First-principles data

| Compound | Symmetry | Method | Remark | Result |
|---|---|---|---|---|
| AuK4ICl2 | P2/m | PBEsol | - | electron effective mass 0.57 m_e |
| YbMg2Sb2 | P-3m1 | MACE-MPA-0 (machine-learned potential) | - | ΔHf -0.7 eV atom⁻¹ |
| CoFe2 | P-3m1 | r2SCAN | - | ΔHf -0.2 eV atom⁻¹ |
| Li6As2O6SeS | R3 | MACE-MPA-0 (machine-learned potential) | doubtful: it relaxed to a cell whose proportions differ from the given one's by over 8% | modulus of rigidity (Hill average) 13.84 GPa; E_VRH 35.56 GPa; C11 54.78 GPa; C12 21.38 GPa; C13 14.84 GPa; C33 40.43 GPa |
| ordered Ge0.5Si0.5S2 | I-4 | r2SCAN | - | average volume per atom 23 Å³/atom |
| ordered Hf0.25Ti0.75S2 | R-3m | PET-OMAD-S (machine-learned potential) | - | Debye temperature ΘD from the average sound velocity 330.1 K |
| CuPdHf2 | P4/mmm | r2SCAN | - | average DOS within approximately ±0.2 eV of the Fermi level 0.855 states/eV per atom; average vF 3.460 10⁵ m/s; intraband plasma frequency ωp (isotropic average) 4.562 eV; ωp (basal plane) 4.556 eV; intraband plasma energy for polarisation parallel to the c axis 4.575 eV; orientation-averaged ρλ product 9.905 10⁻¹⁶ Ω m² |
| AlGa2N2As | Imm2 | PBEsol | - | density 5.240 g cm⁻³; average nearest-neighbor distance 2.009 Å; cell parameter a 3.422 Å; b-axis length 10.28 Å; lattice constant c 4.851 Å; N-site bond length averaged over the 4 nearest neighbours 1.985 Å |
| AlGa4N3O3 | Pmm2 | PBEsol | - | bulk modulus K 115 GPa |
| GaIrTiMg | F-43m | LC-ωPBE | - | calculated E_gap 5.9 eV |
| ZnHgCdMg2Te5 | Cm | r2SCAN | - | calculated lowest direct band-gap energy E_dir 1.446 eV |
| ordered GaAs0.5P0.5 | Cm | r2SCAN | - | bulk modulus K 80 GPa |
| AgF | P63/mmc | LDA | - | average DOS within approximately ±0.2 eV of the Fermi level 0.452 states/eV per atom; average vF 1.330 10⁵ m/s |
| Ga4Al2InP4Sb3 | Cm | PET-OMat-S+D3(BJ) (machine-learned potential) | - | longitudinal acoustic velocity (polycrystalline average) 4.857 km s⁻¹; S-wave velocity of the polycrystalline material 2.721 km s⁻¹; Debye temperature ΘD from the average sound velocity 311.9 K |
| Hg4Sn2Se5Te | P3m1 | LDA | doubtful: it includes the strain energy of another functional's geometry | ΔHf -0.1 eV atom⁻¹ |
| GaScZnSe3Te | P1 | SevenNet-l3i5 (machine-learned potential) | - | lowest Γ-point phonon frequency excluding acoustic modes (imaginary reported as negative) 57.27 1/cm |